Simulation summary

crystal & system & method & remark & common logarithm of the net per-site reaction rate in s⁻¹ at 150 °C, competition from other reactions ignored & common logarithm of the net per-site reaction rate in s⁻¹ at 250 °C, competition from other reactions ignored & common logarithm of the net per-site reaction rate in s⁻¹ at 350 °C, competition from other reactions ignored & common logarithm of the net per-site reaction rate in s⁻¹ at 450 °C, competition from other reactions ignored \\
\hline
bare (110) face of tungsten & reaction thiophene → C4H4S* (with its ring open), surface cell area 1.13 nm², p = 10 Pa & transition-state theory on optB88-vdW//r2SCAN+rVV10 & r2SCAN+rVV10 missed its lab check on sticking probabilities; the saddle may be that of another motion & 4.4 & 4.4 & 4.4 & 4.3 \\